DFT results

1. Al₃Sc₂Zn (space group R-3m), under biaxial strain of +1.5% in the (0001) plane: PBEsol lowest optical phonon at the zone centre (negative if imaginary) 109.9 cm⁻¹
2. Ag₂FrRbTe₂ (space group P-3m1): HISS (remark: without LO-TO splitting) top optical phonon 132 cm⁻¹
3. ordered Cd₀.₅Zn₀.₅Se₀.₇₅Te₀.₂₅ (space group R3m): PBEsol (remark: without LO-TO splitting) top optical phonon 224 cm⁻¹
4. Cl₆Cs₂NaRh (space group Fm-3m): r²SCAN static permittivity 6
5. GaRh₂Ta (space group P4/mmm): r²SCAN calculated band gap 0.0 eV
6. AuBa₂FO₂ (space group R-3m): GW (G0W0@r2SCAN) calculated band gap 3.6 eV
7. ordered Cd₀.₂₅Hg₀.₂₅Zn₀.₅Se (space group P-42m): HSE06 density 6.056 g/cm³, mean distance to the nearest neighbour 2.529 Å, lattice constant a 5.902 Å, lattice constant c 5.981 Å, mean distance from the Se site to its 4 nearest neighbours 2.569 Å
8. Ta3Ti2CN4 (space group P-6m2): SCAN net moment 0.1 μB per atom
9. GeSiW (space group P4/mmm): r²SCAN density of states within about 0.2 eV of the Fermi level 0.134 states/eV per atom, Drude plasma energy (mean over directions) 2.680 eV, Drude plasma energy (in the basal plane) 2.509 eV, Drude plasma energy (along c) 2.993 eV, resistivity times mean free path, ρλ (mean over directions) 48.70 10⁻¹⁶ Ω m², resistivity times mean free path, ρλ (in the basal plane) 53.80 10⁻¹⁶ Ω m²
10. Cu2CdSiSTeSe2 (space group Cm): PBEsol bulk modulus 69 GPa
11. Ca₂F₂Se (space group I4/mmm): LDA calculated band gap 2.6 eV
12. KLiMgTe₂ (space group Cm): PET-OMat-S+D3(BJ) (machine-learned potential) volume 30 Å³ per atom
13. AsBiOSr₄ (space group I4mm), constrained to the Sr₄SbBiO lattice: HSE06 calculated band gap 1.6 eV
14. YPd2Al (space group R-3m): r²SCAN energy of formation -0.9 eV per atom
15. AsLaO₆Ra₂ (space group Fm-3m): r²SCAN lowest optical phonon at the zone centre (negative if imaginary) 90.30 cm⁻¹, mean electronic relative permittivity 4.273, long-wavelength refractive index (mean over directions) 2.067, birefringence (extraordinary less ordinary index) 0.000
16. InGeGaTe3 (space group C2): HSE06 calculated band gap 0.0 eV
17. Ti4AgZn (space group P4/mmm): TM calculated band gap 0.0 eV
18. LuInV2O8 (space group I-4m2): HISS lowest optical phonon at the zone centre (negative if imaginary) 60.95 cm⁻¹
19. Ag₂InZn (space group I-4m2): MACE-MPA-0 (machine-learned potential) energy of formation 0.0 eV per atom
20. AuPbAs (space group R3m): PET-MAD-S 1.6+D3(BJ) (machine-learned potential) energy of formation 0.2 eV per atom
21. PtGe (space group P213): r²SCAN density of states within about 0.2 eV of the Fermi level 0.302 states/eV per atom
22. ordered Ba₀.₅Ca₀.₅F₂ (space group I4₁/amd): r²SCAN lowest optical phonon at the zone centre (negative if imaginary) 66.50 cm⁻¹
23. Ni2InSb (space group P-6m2): r²SCAN density of states within about 0.2 eV of the Fermi level 0.521 states/eV per atom, mean Fermi velocity 6.541 10⁵ m/s, Drude plasma energy (mean over directions) 6.354 eV, Drude plasma energy (in the basal plane) 7.209 eV, Drude plasma energy (along c) 4.146 eV, resistivity times mean free path, ρλ (mean over directions) 9.347 10⁻¹⁶ Ω m²
24. AgBaCaIrN (space group Imma): r²SCAN density of states within about 0.2 eV of the Fermi level 0.404 states/eV per atom
25. NaSTeY (space group R3m): HSE06 calculated band gap 2.0 eV
26. AgCoSe₂ (space group I-42d): HSEsol (remark: doubtful) volume 23 Å³ per atom
27. AlGaNP (space group P222₁): PET-OMAD-S (machine-learned potential) energy of formation -0.5 eV per atom
28. Ti4Pt4Pb3Si (space group Amm2): r²SCAN lowest optical phonon at the zone centre (negative if imaginary) 65.57 cm⁻¹, mean lattice thermal conductivity at 300 K 7.510 W/(m K), mean lattice thermal conductivity at 300 K with a single isotope of each element 7.547 W/(m K)
29. Rb2PbCl6 (space group Fm-3m): r²SCAN static permittivity 7
30. ordered NaGaTe₀.₅Se₁.₅ (space group C2): r2SCAN+D3(BJ) mean electron mass 0.24 electron masses
31. CSi3 (space group P3m1): r2SCAN+rVV10 density of states within about 0.4 eV of the Fermi level 0.157 states/eV per atom
32. Co2NiCu3Sn6 (space group R-3): PBEsol density of states within about 0.4 eV of the Fermi level 0.562 states/eV per atom, shear modulus (Hill average) 49.10 GPa, Young's modulus (Hill average) 128.8 GPa, highest zone-centre vibration of the computed cell 252.8 cm⁻¹, energy of mixing from NiCuSn2 and CoCuSn2 in the P-3m1 structure -0.362 meV/atom, Poisson's ratio (Hill average) 0.311